Computed values

r²SCAN+rVV10 predicts that the reaction O-AlMeCl* + H2O → O-AlCl(OH)* + CH4 (co-reactant's ligand exchange; following O-H* + AlMe2Cl → O-AlMeCl* + CH4; the grafted Al is bonded to one O and one OH of the surface) on α-cristobalite SiO$_2$(101) with single silanols (one OH per surface Si) at 4.9 per nm² (1.63 nm² slab cell) has a lower bound on the imaginary frequency of the transition state of 1070 1/cm.